{"compound": "MoWS4", "space_group": "P-6m2", "system": "neutral tungsten monovacancy, 24-atom cell, from the pure elements", "method": "PBE+D3(BJ)", "formation energy [eV]": 6.43}
{"compound": "In4PAs2Sb", "space_group": "R3m", "system": "neutral phosphorus on the antimony site, 32-atom cell, from the pure elements", "method": "PET-MAD-S 1.6 (machine-learned potential)", "formation energy [eV]": -0.33}
{"compound": "Ba2ZrHfO6", "space_group": "P4/mmm", "system": "neutral Ba vacancy, 30-atom cell, from the pure elements", "method": "MACE-MPA-0+D3(BJ) (machine-learned potential)", "formation energy [eV]": 8.47}
{"compound": "Y4SeSTe4", "space_group": "Imm2", "system": "neutral oxygen interstitial, 30-atom cell, from the pure elements", "method": "SevenNet-0 (machine-learned potential)", "formation energy [eV]": -4.09}
{"compound": "PtZn2", "space_group": "Fm-3m", "system": "neutral zinc monovacancy, 24-atom cell, Zn-rich", "method": "PET-OMat-S (machine-learned potential)", "formation energy [eV]": 1.67}
{"compound": "Cd5Zn5S2Te8", "space_group": "P1", "system": "neutral zinc self-interstitial, 40-atom cell, from the pure elements", "method": "DFT-PBEsol", "formation energy [eV]": 1.23}
{"compound": "CsGdCdTe3", "space_group": "Cmcm", "system": "neutral tellurium monovacancy (3-fold site), 36-atom cell, from the pure elements", "method": "MACE-MPA-0 (machine-learned potential)", "formation energy [eV]": 2.31}
{"compound": "Ga5AlAs6", "space_group": "P1", "system": "neutral arsenic on the gallium site (site 3 of 5), 24-atom cell, from the pure elements", "method": "PET-MAD-S 1.6 (machine-learned potential)", "formation energy [eV]": 2.17}
{"compound": "YAl2", "space_group": "Fd-3m", "system": "neutral Al vacancy, 24-atom cell, Y-rich", "method": "DFT-PBEsol", "formation energy [eV]": 1.39}
{"compound": "Hf2CN", "space_group": "R-3m", "system": "neutral Hf vacancy, 52-atom cell, from the pure elements", "method": "DFT-PBE", "remark": "doubtful: it includes the strain energy of another functional's geometry", "formation energy [eV]": 5.10}
{"compound": "ZrSiC2", "space_group": "P3m1", "system": "neutral carbon monovacancy (next to 4 Zr), 32-atom cell, from the pure elements", "method": "SCAN", "remark": "doubtful: it includes the strain energy of another functional's geometry", "formation energy [eV]": 1.73}
{"compound": "In4P3As", "space_group": "R-3m", "system": "neutral oxygen interstitial, 32-atom cell, from the pure elements", "method": "SevenNet-0 (machine-learned potential)", "formation energy [eV]": -1.54}
{"compound": "Sb2SSeTe", "space_group": "R3m", "system": "neutral sulfur self-interstitial, 35-atom cell, from the pure elements", "method": "PET-OMat-S+D3(BJ) (machine-learned potential)", "formation energy [eV]": 0.86}
{"compound": "MgHgZnTe3", "space_group": "P3m1", "system": "neutral tellurium on the zinc site, 24-atom cell, from the pure elements", "method": "DFT-PBEsol", "remark": "doubtful", "formation energy [eV]": 2.19}
{"compound": "lithium fluoride", "system": "neutral fluorine monovacancy, 54-atom cell, Li-rich", "method": "DFT (LDA)", "remark": "doubtful: it includes the strain energy of another functional's geometry", "formation energy [eV]": 1.15}
{"compound": "Ta3Nb4VN8", "space_group": "Cm", "system": "neutral vanadium on the niobium site (site 4 of 4), 32-atom cell, from the pure elements", "method": "r2SCAN+SOC", "remark": "doubtful: it includes the strain energy of another functional's geometry", "formation energy [eV]": 0.35}
{"compound": "chalcopyrite lithium indium ditelluride", "space_group": "I-42d", "system": "neutral lithium self-interstitial, 32-atom cell, from the pure elements", "method": "DFT (LDA)", "remark": "doubtful: it includes the strain energy of another functional's geometry", "formation energy [eV]": -0.45}
{"compound": "H2Al2SO3", "system": "neutral oxygen monovacancy (site 3 of 3) in a sheet, 32-atom cell, from the pure elements", "method": "DFT-PBEsol", "formation energy [eV]": 4.38}
{"compound": "Sn3GeSi2N8", "space_group": "Pm", "system": "neutral silicon on the tin site (site 2 of 3), 28-atom cell, from the pure elements", "method": "DFT-PBEsol", "formation energy [eV]": -2.71}
{"compound": "Ga3P2Sb", "space_group": "I-4m2", "system": "neutral phosphorus monovacancy, 30-atom cell, from the pure elements", "method": "PBE+D3", "remark": "doubtful: it includes the strain energy of another functional's geometry", "formation energy [eV]": 2.73}
{"compound": "Zn2SSe", "space_group": "P3m1", "system": "neutral Zn vacancy (next to 1 S and 3 Se), 36-atom cell, from the pure elements", "method": "DFT-PBE", "remark": "doubtful: it includes the strain energy of another functional's geometry", "formation energy [eV]": 2.87}
{"compound": "AgCuAs2S2", "space_group": "Pmn21", "system": "neutral silver monovacancy, 24-atom cell, from the pure elements", "method": "DFT-PBE", "formation energy [eV]": 0.21}
{"compound": "GaAlP2", "space_group": "P1", "system": "neutral phosphorus monovacancy (site 2 of 4), 32-atom cell, from the pure elements", "method": "DFT (LDA)", "remark": "doubtful: it includes the strain energy of another functional's geometry", "formation energy [eV]": 3.90}
{"compound": "Ge3Si4", "space_group": "Cm", "system": "neutral Si vacancy (site 6 of 8), 42-atom cell, Si-rich", "method": "DFT-r2SCAN", "remark": "doubtful: it includes the strain energy of another functional's geometry", "formation energy [eV]": 3.31}